Computed values

Crystal	Space group	System	Functional	Remark	Result
Co₂Rh₂Ru	P3m1	gold-for-cobalt substitution (next to 9 Co and 3 Rh), 25% Au doping	HSE06	-	density of states within about 0.4 eV of the Fermi level 0.543 states/eV per atom; spin polarisation near the Fermi level -14.65 %; net spin moment of the cell 11.33 μB; largest spin moment on one atom 2.314 μB
Ga3AlAsSb3	P1	neutral Ga vacancy (site 1 of 3), 32-atom cell, from the pure elements	HSE06	doubtful: it includes the strain energy of another functional's geometry	formation energy 3.28 eV
Pt₈Mn	I4/mmm	cobalt-for-platinum substitution (next to 1 Mn and 11 Pt), on 1 of 24 sublattice sites	PBEsol	-	density of states within about 0.4 eV of the Fermi level 1.155 states/eV per atom; spin polarisation near the Fermi level 15.65 %; largest spin moment on one atom 3.552 μB
TlCrOsO6	P312	(11-20) surface, 10.2 Å film	r²SCAN	-	net magnetic moment 0.22 μB per atom
Pb4Sn2SeTe5	P3m1	In substituting for Sn (next to 3 Se and 3 Te), 1 in 6	r²SCAN	doubtful: the moment doesn't fit the electron count, so bands are partly filled on this k-mesh	net spin moment of the cell 0.778 μB; largest spin moment on one atom 0.165 μB
(11-20) SnRaF₆ surface	R-3	7.6 Å thick layer	HSE06	-	ionization potential 10.92 eV
SrZnGa	Imm2	(100) surface, 9.2 Å film	PBEsol	-	work function 3.39 eV
SrMgGe	Pnma	(001) surface, 8.5 Å film	HSE06	-	calculated smallest direct gap 0.328 eV